Simulation summary

* HfZr$_5$N$_6$ (No. 47), O-on-N substitution (ON) (site 4 of 4), 1/12 substitution: DFT (PBEsol) lattice constant a 3.210 Å, lattice constant b 4.538 Å, lattice constant c 9.659 Å, mean distance from the doped site to its 6 nearest neighbours 2.344 Å, change in volume per atom 0.078 %